Relaxed structures from a DFT study of interstitial H near the interface of Al2O3 on Si(001)

They can include metastable forms and reference structures, such as a clean host or a free molecule. Learned potentials proposed many of the starting structures, and made any amorphous part.

A periodic cell (Al108H9O186Si208, charge -1), relaxed in HSE06:
511
Lattice="10.8885 10.8885 0 -10.8885 10.8885 0 0.0498 0.3116 31.9149" pbc="T T T"
O 1.419 4.229 0.087
O -6.868 7.097 0.125
O 4.019 7.096 0.128
O 1.419 15.121 0.086
Si 0.217 5.292 0.545
Si -5.794 5.928 0.537
Si 5.095 5.927 0.538
Si -4.888 10.428 0.508
Si 6 10.428 0.51
Si 0.216 16.184 0.545
Si -2.518 2.586 0.552
Si -2.52 13.477 0.554
Si -0.195 0.464 0.682
Si 2.54 3.184 0.724
Si -7.865 8.252 0.726
Si 3.023 8.251 0.73
Si -3.159 8.774 0.666
Si 7.729 8.774 0.666
Si -0.197 11.352 0.685
Si 2.539 14.075 0.722
Si -4.1 6.982 1.849
Si 1.367 6.96 1.817
Si 6.789 6.982 1.849
Si -4.018 12.231 1.842
Si 6.871 12.231 1.841
Si 1.369 17.851 1.816
Si -1.341 4.173 1.892
Si -1.399 9.717 1.894
Si 9.492 9.717 1.89
Si -1.341 15.063 1.893
Si 1.416 1.554 1.988
Si 4.097 4.345 1.984
Si -6.589 9.676 2.004
Si 4.3 9.675 2.006
Si 1.415 12.444 1.987
Si 4.097 15.235 1.983
Si -2.699 5.603 3.176
Si 0.029 8.326 3.183
Si -8.051 11.046 3.247
Si 2.838 11.047 3.246
Si -5.375 13.733 3.156
Si 5.515 13.736 3.151
Si -2.698 16.492 3.177
Si 0.03 19.216 3.181
Si -0.007 2.867 3.339
Si 2.701 5.664 3.317
Si -0.006 13.756 3.34
Si 2.702 16.555 3.316
Si -5.356 8.275 3.383
Si 5.533 8.275 3.384
Si -2.686 11.038 3.359
Si 8.205 11.039 3.356
Si -4.041 4.224 4.55
Si 1.376 4.256 4.65
Si -1.339 6.97 4.565
Si -9.473 9.68 4.561
Si 1.416 9.68 4.559
Si -6.735 12.435 4.602
Si 4.155 12.439 4.597
Si -4.04 15.112 4.551
Si 1.377 15.147 4.649
Si -1.336 17.86 4.564
Si -1.331 1.511 4.697
Si -6.791 6.966 4.681
Si 4.098 6.965 4.68
Si -4.013 9.652 4.71
Si 6.878 9.653 4.707
Si -1.331 12.4 4.697
Si 0.071 0.135 5.971
Si -2.703 2.904 5.989
Si 2.768 2.884 5.97
Si -5.4 5.569 5.956
Si 0.016 5.627 5.976
Si 5.489 5.57 5.955
Si -8.143 8.347 5.992
Si -2.646 8.294 6.018
Si 2.746 8.346 5.99
Si 8.245 8.297 6.016
Si 0.072 11.023 5.971
Si -5.402 11.059 5.994
Si 5.49 11.064 5.986
Si -2.701 13.793 5.991
Si 2.771 13.775 5.968
Si 0.019 16.518 5.976
Si 1.414 1.509 7.334
Si 4.13 4.236 7.326
Si -1.332 4.258 7.342
Si -4.043 6.932 7.337
Si 6.848 6.936 7.332
Si 1.393 6.976 7.342
Si -6.776 9.697 7.347
Si -1.282 9.677 7.343
Si 4.116 9.704 7.336
Si 9.609 9.677 7.345
Si 1.417 12.4 7.33
Si -1.328 15.149 7.34
Si 4.132 15.125 7.329
Si 1.396 17.865 7.346
Si -4.042 12.419 7.357
Si 6.848 12.419 7.357
Si 0.034 2.875 8.685
Si -2.68 5.602 8.717
Si 2.777 5.604 8.68
Si -5.402 8.318 8.688
Si 0.055 8.335 8.715
Si 5.492 8.332 8.676
Si -8.131 11.042 8.715
Si -2.651 11.045 8.689
Si 2.76 11.041 8.707
Si 8.241 11.048 8.693
Si -5.413 13.784 8.701
Si 0.04 13.765 8.682
Si 5.478 13.782 8.702
Si -2.677 16.495 8.712
Si 2.781 16.493 8.685
Si 0.058 19.226 8.719
Si 1.405 4.24 10.026
Si 4.137 6.972 10.041
Si -4.017 9.678 10.036
Si 6.88 9.678 10.04
Si -6.764 12.41 10.039
Si 4.126 12.405 10.037
Si 1.41 15.129 10.03
Si -1.31 1.517 10.088
Si -4.039 4.238 10.067
Si -6.749 6.954 10.068
Si -1.323 6.992 10.053
Si -9.487 9.687 10.096
Si 1.4 9.689 10.085
Si -1.309 12.409 10.075
Si -4.037 15.134 10.056
Si -1.318 17.88 10.053
Si -2.704 2.871 11.439
Si 2.747 2.862 11.386
Si -5.35 5.621 11.441
Si 0.049 5.623 11.366
Si 5.538 5.652 11.406
Si -8.116 8.311 11.426
Si -2.675 8.33 11.441
Si 2.766 8.309 11.413
Si 8.226 8.333 11.448
Si -5.359 11.078 11.364
Si 5.532 11.076 11.365
Si 2.749 13.74 11.385
Si -2.704 13.761 11.424
Si 0.052 16.512 11.369
Si 0.042 0.155 11.479
Si 0.034 11.037 11.464
Si -6.726 15.121 12.644
Si -1.34 4.302 12.705
Si -6.696 9.703 12.677
Si 4.191 9.695 12.666
Si 4.167 15.067 12.687
Si -1.343 15.188 12.697
Si 1.382 6.952 12.774
Si -1.367 9.703 12.839
Si -9.467 12.409 12.82
Si -4.051 12.402 12.819
Si 1.403 12.413 12.805
Si 6.842 12.385 12.836
Si 1.39 17.833 12.779
Si -3.982 17.86 12.844
Si -3.989 6.976 12.854
Si 9.546 9.69 12.858
Si 2.823 5.537 13.995
Si 2.823 16.403 13.998
Si -0.036 2.952 14.054
Si -5.349 8.442 14.111
Si 5.531 8.428 14.098
Si -7.983 11.03 14.085
Si 2.864 11 14.053
Si -5.431 13.836 14.097
Si -0.058 13.824 14.052
Si -2.602 5.586 14.223
Si -0.013 8.29 14.154
Si 5.463 13.769 14.171
Si -2.611 16.462 14.218
Si 0.025 19.183 14.184
Si -2.739 11.047 14.257
Si 8.167 11.046 14.272
Si -6.73 6.959 15.236
Si 4.161 6.97 15.256
Si 1.436 15.068 15.345
Si 1.45 4.204 15.355
Si -9.379 9.667 15.389
Si 1.449 9.673 15.35
Si -1.366 1.655 15.519
Si -4.037 4.212 15.536
Si 4.105 12.375 15.549
Si -6.702 12.465 15.498
Si -1.407 12.547 15.515
Si -4.038 15.076 15.521
Si -1.296 6.969 15.682
Si 6.779 9.693 15.701
Si -4.145 9.766 15.702
Si -1.292 17.832 15.664
Si -10.372 11.505 16.381
Si 0.46 11.493 16.382
Si -8.678 13.188 16.532
Si -5.185 5.925 16.642
Si 5.711 5.897 16.628
Si 2.68 8.137 16.607
Si 2.151 13.17 16.553
Si 2.666 18.936 16.635
Si 0.517 5.817 16.748
Si 0.476 16.648 16.751
Si -2.938 8.163 17
H -6.784 10.353 17.027
Si 7.973 13.615 17.037
Si -2.91 18.993 17.015
O 1.571 7.027 17.139
Si -5.546 11.202 17.089
Si 5.606 11.329 17.076
Si -2.99 13.548 17.06
O 1.51 17.866 17.134
O -4.05 6.959 17.265
O -4.036 17.809 17.27
O -3.926 12.225 17.512
O 6.977 12.275 17.498
H 4.933 5.347 17.755
O 3.586 8.715 17.798
H -10.686 11.234 17.816
H 0.165 11.202 17.815
H 4.936 16.25 17.768
O -7.312 8.419 17.877
O 2.189 2.355 18.204
O 0.444 5.049 18.198
O 2.166 13.239 18.217
O 0.411 15.897 18.207
O -2.379 8.78 18.381
O 8.515 8.756 18.386
O -2.586 3.332 18.473
O -2.619 14.239 18.454
O 5.208 11.268 18.713
O -5.67 11.366 18.819
Al 1.071 3.614 19.225
Al 1.059 14.504 19.246
O -9.394 10.011 19.291
O 1.478 10.025 19.291
Al -9.265 11.726 19.257
Al 1.601 11.733 19.275
Al -3.894 11.801 19.35
Al 7.032 11.773 19.395
Al -7.171 8.204 19.548
Al 3.722 8.257 19.451
O 2.496 4.659 19.605
O 5.421 7.599 19.619
O -2.114 11.508 19.604
O 8.789 11.486 19.6
O 2.495 15.551 19.602
O 0.356 2.038 19.671
O -5.458 7.585 19.705
O 0.347 12.932 19.7
Al 1.154 6.032 19.752
O -5.492 15.582 19.832
O 5.406 15.585 19.839
Al 1.143 16.924 19.756
O -2.963 5.589 19.875
Al 8.645 9.628 19.926
Al -2.248 9.66 19.916
O -2.98 16.493 19.862
O 2.239 7.465 19.997
Al -3.233 3.756 20.143
Al -4.618 6.129 20.104
O -0.201 7.19 20.106
Al -3.239 14.652 20.127
Al -4.642 17.026 20.052
O -0.22 18.084 20.074
O 2.219 18.335 20.097
O -3.966 10.179 20.331
O 6.908 10.163 20.306
O -4.277 13.19 20.339
O 6.591 13.176 20.31
Al 0.843 8.77 20.354
Al -6.446 11.116 20.42
Al 4.447 11.097 20.391
Al 0.848 19.658 20.366
O -8.009 11.935 20.508
O 2.901 11.936 20.485
Al -1.04 1.585 20.619
Al 3.896 4.409 20.585
O 0.275 4.654 20.565
Al -1.068 12.485 20.63
Al 3.898 15.307 20.585
O 0.284 15.555 20.584
Al -1.77 6.622 20.714
O -6.604 9.416 20.706
O 4.284 9.405 20.677
Al -1.782 17.516 20.693
O -0.733 9.614 20.809
O -0.728 20.499 20.818
Al 6.019 8.717 20.958
Al -4.856 8.757 20.963
O -2.822 8.087 21.087
O -2.82 18.991 21.081
O -1.809 3.108 21.163
O -1.809 14.03 21.164
O -6.757 13.908 21.641
O 4.139 13.907 21.628
O 6.114 6.595 21.8
O -4.742 6.534 21.852
O -5.659 11.619 21.94
O 5.226 11.612 21.909
O -0.27 0.915 22.04
O 3.41 5.48 22.018
Al 2.825 12.77 22.049
O 3.423 16.362 22.033
Al -0.445 4.412 22.138
O 1.366 9.19 22.112
O -0.293 11.808 22.052
Al -8.082 12.778 22.057
Al -5.024 13.382 22.056
Al 5.858 13.375 22.057
O -3.954 14.941 22.071
O 6.943 14.914 22.067
Al -0.466 15.326 22.139
O 1.37 20.089 22.128
O -1.793 5.671 22.24
O -1.803 16.588 22.229
O 1.529 3.101 22.395
O 1.545 13.98 22.391
Al -0.256 10.021 22.516
Al -0.244 20.915 22.522
O -4.666 9.123 22.739
O 6.202 9.127 22.727
Al 4.657 6.454 22.755
Al 4.674 17.327 22.784
Al -2.688 8.425 22.883
Al 8.207 8.431 22.881
Al -4.212 10.926 22.901
Al 6.655 10.916 22.903
O 7.36 12.539 22.916
O -3.513 12.552 22.925
Al -2.558 3.097 22.971
Al 2.177 4.628 22.985
Al -2.562 14.005 22.97
Al 2.173 15.516 22.984
Al -3.658 5.552 23.111
O 0.723 5.584 23.053
Al -3.666 16.457 23.099
O 0.72 16.479 23.058
O -0.897 8.284 23.18
O -0.894 19.185 23.191
O -6.894 7.947 23.262
O 3.976 7.953 23.255
O -2.534 10.198 23.26
O 8.333 10.199 23.256
O -8.719 11.76 23.33
O 2.174 11.752 23.315
O -0.815 3.147 23.443
Al -8.452 8.748 23.406
Al 2.414 8.744 23.405
O -0.813 14.058 23.436
Al 0.429 1.786 23.512
Al 0.438 12.7 23.486
Al 0.01 6.969 23.936
Al 0.021 17.87 23.944
O -3.22 7.132 23.97
O -5.586 13.62 23.976
O 5.281 13.602 23.974
O 5.49 16.442 24.036
O -5.403 16.458 24
O -3.235 18.033 23.959
O -0.127 10.79 24.249
O -0.158 21.709 24.246
O -2.922 4.329 24.317
Al -5.896 9.167 24.273
Al 4.971 9.159 24.27
O -2.92 15.24 24.311
O 2.99 4.139 24.454
O -5.147 10.815 24.496
O 5.71 10.81 24.488
O 2.981 15.023 24.457
O 1.462 7.812 24.571
O 1.475 18.71 24.573
O -7.681 9.736 24.721
O 3.179 9.723 24.731
Al -6.13 15.088 24.71
Al 4.748 15.071 24.719
Al -1.744 10.458 24.84
Al 9.12 10.469 24.834
Al -8.727 11.316 25.081
Al 2.118 11.308 25.069
Al -5.792 12.304 25.082
Al 5.065 12.292 25.088
O 1.057 2.037 25.3
O 1.039 12.932 25.278
O -0.615 6.135 25.359
O -0.614 17.035 25.362
Al -2.006 5.055 25.593
Al -3.482 7.67 25.648
Al 7.398 7.677 25.643
O -5.169 8.285 25.649
O 5.71 8.287 25.646
Al -2.005 15.954 25.592
O -2.322 9.027 25.709
O 8.556 9.034 25.703
O -7.425 12.443 25.675
O 3.432 12.431 25.675
Al 2.345 3.124 25.849
Al 2.33 14.005 25.848
Al 2.008 8.435 26.183
O -2.334 11.466 26.195
O 8.532 11.47 26.19
Al 2.014 19.319 26.19
O -3.148 6.094 26.449
O -9.437 10.213 26.436
O 1.436 10.214 26.446
O -3.151 16.991 26.444
O -6.37 15.226 26.488
O 4.509 15.214 26.495
O 1.863 4.87 26.63
O -5.004 12.885 26.57
O 5.861 12.875 26.572
O 1.858 15.758 26.63
O -1.011 4.217 26.815
O 3.476 7.428 26.755
O -1.013 15.112 26.815
O 3.479 18.313 26.756
Al 0.285 5.744 26.922
Al 0.284 16.635 26.925
Al 3.427 5.697 27.064
Al 3.424 16.581 27.066
O 0.808 7.516 27.179
Al -3.525 12.243 27.187
Al 7.347 12.246 27.188
O 0.81 18.407 27.182
Al -5.685 8.107 27.421
Al 5.197 8.11 27.42
Al -2.652 9.748 27.36
Al 8.231 9.755 27.356
O -3.635 8.283 27.68
O 7.25 8.289 27.675
Al -10.466 10.861 27.74
Al -6.137 13.746 27.686
O 2.769 13.745 27.714
Al 4.74 13.744 27.694
O -8.105 13.75 27.711
Al 0.416 10.857 27.753
O -0.943 20.616 27.941
Al -1.216 2.975 27.994
O -0.946 9.722 27.959
Al -1.212 13.869 27.996
Al -3.262 6.586 28.17
O -3.824 10.878 28.231
O 7.06 10.881 28.235
O -2.919 13.529 28.175
O 7.963 13.532 28.17
Al -3.264 17.481 28.166
O -0.266 1.52 28.328
O -5.225 6.533 28.26
O 5.663 6.538 28.259
O -0.265 12.412 28.332
O -6.187 9.416 28.389
O 4.697 9.419 28.39
O -1.448 6.895 28.543
Al -0.237 8.133 28.479
O -1.449 17.789 28.541
Al -0.241 19.029 28.474
O 0.51 5.238 28.687
O 0.509 16.128 28.69
Al 1.914 4.203 28.767
O 3.338 5.268 28.836
O -6.437 12.237 28.795
O 4.442 12.238 28.803
Al 1.909 15.089 28.774
O 3.336 16.152 28.838
O -9.081 10.955 28.936
O 1.802 10.95 28.944
Al -8.166 12.437 28.95
Al 2.713 12.434 28.956
O -5.266 14.663 28.962
O 5.619 14.66 28.966
Al -5.421 10.743 29.134
Al 5.462 10.744 29.138
O -2.918 5.224 29.291
O -2.918 16.116 29.287
Al 5.015 5.396 29.418
Al 5.014 16.282 29.42
Al -3.582 14.525 29.533
Al 7.304 14.523 29.533
Al -1.068 5.412 29.622
Al -1.07 16.306 29.623
O -0.987 3.511 29.677
O -0.987 14.404 29.681
O 1.655 2.724 29.844
O 0.566 8.604 29.878
O 1.651 13.611 29.853
O 0.559 19.504 29.872
Al -0.013 2.092 30.165
Al -0.018 12.981 30.171
Al -9.484 9.96 30.379
Al 1.401 9.955 30.386
O -5.175 10.903 30.853
O 5.71 10.902 30.855
O 0.407 11.346 31.041
O -10.475 11.351 31.038
O -5.372 16.461 31.038
O 5.517 16.46 31.039
O -0.603 6.003 31.18
H -2.684 8.708 31.201
H 8.201 8.709 31.199
O -3.347 14.063 31.161
O 7.542 14.057 31.159
O -0.604 16.897 31.181
O -8.285 9.615 31.516
O 2.601 9.616 31.524
H -7.513 13.745 31.549
H 3.376 13.749 31.548
O -1.096 2.005 31.89
O -1.097 12.894 31.891
